Formula; Space group; System; Method; Remark; Result
Pt2Si (platinum silicide); I4/mmm, tetragonal; freestanding 2.96 nm (101) film, 27 atomic planes, Pt termination top and bottom, bulk-truncated d_12(Pt–Si) = 0.82 Å, 300 K, I ∥ [1-1-1]; DFT-r2SCAN; not checked against measurements; "ballistic conductance per width (Fermi level shifted by -0.2 eV) 17.9 G₀/nm; ballistic conductance per width (Fermi level shifted by -0.1 eV) 17.7 G₀/nm; ballistic conductance per width (Fermi level shifted by +0.1 eV) 18.2 G₀/nm; ballistic conductance per width (Fermi level shifted by +0.2 eV) 18.6 G₀/nm"
Os2Al3; I4/mmm; free-standing 0.88 nm thick (110) film, 4 atomic layers, 300 K, current along [1-10]; PBEsol on rescaled r2SCAN geometries; not checked against measurements; "ballistic conductance per width 8.26 G₀/nm; ballistic conductance per cross-sectional area 0.729 ×10¹⁵ S/m²; ratio to the bulk's ballistic conductance per area 1.26; ratio to the bulk's conductivity (at the same constant relaxation time) 0.673"
Pt-Al compound PtAl2; Fm-3m, cubic; freestanding 1.46 nm (110) film, 7-layer slab at 300 K, current in the [1-10] direction; DFT-r2SCAN; not checked against measurements; "ballistic conductance per width (Fermi level shifted by -0.2 eV) 12.1 G₀/nm; ballistic conductance per width (Fermi level shifted by -0.1 eV) 12.7 G₀/nm; ballistic conductance per width (Fermi level shifted by +0.1 eV) 13.2 G₀/nm; ballistic conductance per width (Fermi level shifted by +0.2 eV) 13.3 G₀/nm"
Re; P63/mmc, hexagonal; freestanding 1.34 nm (0001) film, 6-layer slab at 300 K, current in the [1-100] direction; PBEsol on rescaled r2SCAN geometries; not checked against measurements; "ballistic conductance per width (Fermi level shifted by -0.2 eV) 24.9 G₀/nm; ballistic conductance per width (Fermi level shifted by -0.1 eV) 22.9 G₀/nm; ballistic conductance per width (Fermi level shifted by +0.1 eV) 19.0 G₀/nm; ballistic conductance per width (Fermi level shifted by +0.2 eV) 17.0 G₀/nm"
NbP; I41md; free-standing 0.66 nm thick (112) film, 6 atomic layers, unlike faces with the top one Nb-terminated, with 3.4 O atoms/nm² adsorbed in an ordered layer on the top face, 300 K, current along [1-10]; PBEsol on rescaled r2SCAN geometries; not checked against measurements; "ballistic conductance per width (Fermi level shifted by -0.2 eV) 1.96 G₀/nm; ballistic conductance per width (Fermi level shifted by -0.1 eV) 1.93 G₀/nm; ballistic conductance per width (Fermi level shifted by +0.1 eV) 2.09 G₀/nm; ballistic conductance per width (Fermi level shifted by +0.2 eV) 2.70 G₀/nm"
Pt2Al3; P-3m1; free-standing 1.48 nm thick (01-12) film, 21 atomic layers, 300 K, current along [2-1-10]; RPBE on rescaled r2SCAN geometries; not checked against measurements; "ballistic conductance per width (Fermi level shifted by -0.2 eV) 9.63 G₀/nm; ballistic conductance per width (Fermi level shifted by -0.1 eV) 10.2 G₀/nm; ballistic conductance per width (Fermi level shifted by +0.1 eV) 7.85 G₀/nm; ballistic conductance per width (Fermi level shifted by +0.2 eV) 7.21 G₀/nm"
Al-Hf compound Al3Hf; I4/mmm, tetragonal; freestanding 2.35 nm (112) film, D0_22, 10 atomic layers thick, T = 300 K, transport along [1-10]; DFT-r2SCAN; not checked against measurements; "ballistic conductance per width (Fermi level shifted by -0.2 eV) 9.42 G₀/nm; ballistic conductance per width (Fermi level shifted by -0.1 eV) 9.22 G₀/nm; ballistic conductance per width (Fermi level shifted by +0.1 eV) 8.49 G₀/nm; ballistic conductance per width (Fermi level shifted by +0.2 eV) 8.11 G₀/nm"
CuAl2; I4/mcm; free-standing 3.11 nm thick (110) film, 29 atomic layers, both faces Al-terminated and cut 1.35 Å above the next Al layer, with 4.9 O atoms/nm² adsorbed in an ordered layer on the top face, 300 K, current along [001]; PBEsol on rescaled r2SCAN geometries; not checked against measurements; "ballistic conductance per width 27.6 G₀/nm; ballistic conductance per cross-sectional area 0.685 ×10¹⁵ S/m²; ratio to the bulk's ballistic conductance per area 0.599; ratio to the bulk's conductivity (at the same constant relaxation time) 0.432; ratio to the clean film's ballistic conductance (along the same crystal direction) 0.757"
W2N; I41/amd; free-standing 0.38 nm thick (101) film, 6 atomic layers, both faces W-terminated and cut 0.94 Å above the next N/W layer, 300 K, current along [1-1-1]; PBEsol on rescaled r2SCAN geometries; not checked against measurements; "ballistic conductance per width 5.29 G₀/nm; ballistic conductance per cross-sectional area 1.09 ×10¹⁵ S/m²; ratio to the bulk's ballistic conductance per area 1.30; ratio to the bulk's conductivity (at the same constant relaxation time) 0.915"
Ir; Fm-3m, cubic; freestanding 5.01 nm (100) film, 26-layer slab at 300 K, current in the [001] direction; PBEsol on rescaled r2SCAN geometries; not checked against measurements; "ballistic conductance per width 113 G₀/nm; ballistic conductance per cross-sectional area 1.75 ×10¹⁵ S/m²; ratio to the bulk's ballistic conductance per area 0.852; ratio to the bulk's conductivity (at the same constant relaxation time) 0.728"
Nb; Im-3m, cubic; freestanding 3.99 nm (110) film, 17-layer slab at 300 K, current in the [1-1-1] direction; PBEsol + non-self-consistent spin-orbit coupling on rescaled r2SCAN geometries; "not checked against measurements; a lower magnetic state may have been missed"; "ballistic conductance per width (Fermi level shifted by -0.2 eV) 85.4 G₀/nm; ballistic conductance per width (Fermi level shifted by -0.1 eV) 83.0 G₀/nm; ballistic conductance per width (Fermi level shifted by +0.1 eV) 72.6 G₀/nm; ballistic conductance per width (Fermi level shifted by +0.2 eV) 67.5 G₀/nm"
OsSi (osmium silicide); Pm-3m, cubic; freestanding 0.62 nm (110) film, 3-layer slab at 300 K, current in the [001] direction; RPBE on rescaled r2SCAN geometries; not checked against measurements; "ballistic conductance per width (Fermi level shifted by -0.2 eV) 7.30 G₀/nm; ballistic conductance per width (Fermi level shifted by -0.1 eV) 8.13 G₀/nm; ballistic conductance per width (Fermi level shifted by +0.1 eV) 7.50 G₀/nm; ballistic conductance per width (Fermi level shifted by +0.2 eV) 7.69 G₀/nm"
Al3Zr; I4/mmm; free-standing 1.27 nm thick (110) film, D023 structure, 9 atomic layers, both faces Al-terminated, 300 K, current along [1-10]; DFT-r2SCAN; not checked against measurements; "ballistic conductance per width (Fermi level shifted by -0.2 eV) 4.75 G₀/nm; ballistic conductance per width (Fermi level shifted by -0.1 eV) 4.37 G₀/nm; ballistic conductance per width (Fermi level shifted by +0.1 eV) 4.41 G₀/nm; ballistic conductance per width (Fermi level shifted by +0.2 eV) 5.05 G₀/nm"
Au-Al compound AuAl2; Fm-3m, cubic; freestanding 1.04 nm (111) film, 9 atomic planes, Al termination top and bottom, bulk-truncated d_12(Al–Au) = 0.87 Å, 300 K, I ∥ [10-1]; RPBE on rescaled r2SCAN geometries; not checked against measurements; "ballistic conductance per width (Fermi level shifted by -0.2 eV) 9.72 G₀/nm; ballistic conductance per width (Fermi level shifted by -0.1 eV) 8.93 G₀/nm; ballistic conductance per width (Fermi level shifted by +0.1 eV) 9.33 G₀/nm; ballistic conductance per width (Fermi level shifted by +0.2 eV) 7.84 G₀/nm"
Pd2Si (palladium silicide); P-62m, hexagonal; freestanding 0.32 nm (11-20) film, [1-100] transport at 300 K, asymmetrically terminated film of 5 atomic planes, Pd outermost on top with the next Pd plane 0.44 Å below the cut; PBEsol + non-self-consistent spin-orbit coupling on rescaled r2SCAN geometries; not checked against measurements; ballistic conductance per width (Fermi level shifted by -0.1 eV) 1.33 G₀/nm
Ti; P63/mmc, hexagonal; freestanding 2.9 nm (10-11) film, 26 atomic planes, top and bottom Ti-terminated and truncated 0.37 Å above the next plane, [11-2-3] transport at 300 K; PBEsol on rescaled r2SCAN geometries; "not checked against measurements; functionals differ widely on its moments"; "ballistic conductance per width 16.6 G₀/nm; ballistic conductance per cross-sectional area 0.449 ×10¹⁵ S/m²; ratio to the bulk's ballistic conductance per area 0.629; ratio to the bulk's conductivity (at the same constant relaxation time) 0.363; share of the ballistic conductance in the majority spin channel 47 %"
TaC (tantalum carbide); Fm-3m, cubic; freestanding 0.47 nm (110) film, 3-layer slab at 300 K, current in the [001] direction; DFT-r2SCAN; "not checked against measurements; magnetic here, unlike the bulk, perhaps spuriously"; "ballistic conductance per width (Fermi level shifted by -0.2 eV) 3.71 G₀/nm; ballistic conductance per width (Fermi level shifted by -0.1 eV) 3.64 G₀/nm; ballistic conductance per width (Fermi level shifted by +0.1 eV) 3.49 G₀/nm; ballistic conductance per width (Fermi level shifted by +0.2 eV) 3.49 G₀/nm"
MoP (molybdenum phosphide); P-6m2, hexagonal; freestanding 1.13 nm (11-20) film, slab of 7 atomic layers, ordered O adlayer (5.6 atoms/nm²) on the top surface, 300 K, transport along [1-100]; PBEsol + non-self-consistent spin-orbit coupling on rescaled r2SCAN geometries; "not checked against measurements; functionals differ widely on its moments; run without spin, though it may be magnetic"; "ballistic conductance per width 3.61 G₀/nm; ballistic conductance per cross-sectional area 0.249 ×10¹⁵ S/m²; ratio to the bulk's ballistic conductance per area 0.402; ratio to the bulk's conductivity (at the same constant relaxation time) 0.152; ratio to the clean film's ballistic conductance (along the same crystal direction) 1.06"
Ru2Al3; I4/mmm; free-standing 2.14 nm thick (001) film, 15 atomic layers, both faces Al-terminated and cut 1.26 Å above the next Ru layer, 300 K, current along [010]; PBEsol on rescaled r2SCAN geometries; not checked against measurements; "ballistic conductance per width (Fermi level shifted by -0.2 eV) 15.8 G₀/nm; ballistic conductance per width (Fermi level shifted by -0.1 eV) 14.4 G₀/nm; ballistic conductance per width (Fermi level shifted by +0.1 eV) 12.7 G₀/nm; ballistic conductance per width (Fermi level shifted by +0.2 eV) 12.0 G₀/nm"
TiSi2; Fddd; free-standing 0.62 nm thick (010) film, with a the shortest axis and c the longest, 9 atomic layers, both faces Si-terminated and cut 0.72 Å above the next Ti layer, with 4.9 H atoms/nm² adsorbed in an ordered layer on the top face, 300 K, current along [100]; RPBE on rescaled r2SCAN geometries; not checked against measurements; "ballistic conductance per width 2.61 G₀/nm; ballistic conductance per cross-sectional area 0.325 ×10¹⁵ S/m²; ratio to the bulk's ballistic conductance per area 0.491; ratio to the bulk's conductivity (at the same constant relaxation time) 0.267; ratio to the clean film's ballistic conductance (along the same crystal direction) 0.657"
Al3Ti; I4/mmm; free-standing 0.91 nm thick (112) film, D022 structure, 4 atomic layers, 300 K, current along [1-10]; RPBE on rescaled r2SCAN geometries; "not checked against measurements; functionals differ widely on its moments"; "ballistic conductance per width 4.31 G₀/nm; ballistic conductance per cross-sectional area 0.360 ×10¹⁵ S/m²; ratio to the bulk's ballistic conductance per area 0.753; ratio to the bulk's conductivity (at the same constant relaxation time) 0.411"
Cu; Fm-3m, cubic; freestanding 1.14 nm (110) film, slab of 9 atomic layers, ordered H adlayer (5.5 atoms/nm²) on the top surface, 300 K, transport along [001]; PBEsol on rescaled r2SCAN geometries; not checked against measurements; "ballistic conductance per width 11.0 G₀/nm; ballistic conductance per cross-sectional area 0.754 ×10¹⁵ S/m²; ratio to the bulk's ballistic conductance per area 0.675; ratio to the bulk's conductivity (at the same constant relaxation time) 0.512; ratio to the clean film's ballistic conductance (along the same crystal direction) 0.778"
PdSi (palladium silicide); Pnma, orthorhombic; freestanding 0.86 nm (010) film, 5-layer slab at 300 K, current in the [001] direction; PBEsol on rescaled r2SCAN geometries; not checked against measurements; "ballistic conductance per width 4.10 G₀/nm; ballistic conductance per cross-sectional area 0.370 ×10¹⁵ S/m²; ratio to the bulk's ballistic conductance per area 0.799; ratio to the bulk's conductivity (at the same constant relaxation time) 0.429"
HfN (hafnium nitride); Fm-3m, cubic; freestanding 2.25 nm (100) film, 10-layer slab at 300 K, current in the [001] direction; PBEsol on rescaled r2SCAN geometries; not checked against measurements; "ballistic conductance per width (Fermi level shifted by -0.2 eV) 27.0 G₀/nm; ballistic conductance per width (Fermi level shifted by -0.1 eV) 27.1 G₀/nm; ballistic conductance per width (Fermi level shifted by +0.1 eV) 28.7 G₀/nm; ballistic conductance per width (Fermi level shifted by +0.2 eV) 28.1 G₀/nm"